Simulation summary

harmonic transition-state theory on RPBE//rev-vdW-DF2 predicts that the dissociation of adsorbed Co(CO)3(NO) into adsorbed Co(CO)2(NO) and CO on the Co/Si-terminated CoSi(100) surface bearing 6.8 Cl atoms per nm² (supercell area of 1.17 nm²) (remark: the surface itself rearranges; a bond is so stretched that an adsorbate may be little more than its pieces; the layer rearranges into a higher form than its reference, and a lower one may exist; may be too fast, as any rise to the separated fragments isn't counted; the reactant is unbound in this method, so this means little) has a lg(k_fwd/s⁻¹) at 200 °C of 3.4, a lg(k_fwd/s⁻¹) at 300 °C of 5.3 and a lg(k_fwd/s⁻¹) at 400 °C of 6.7.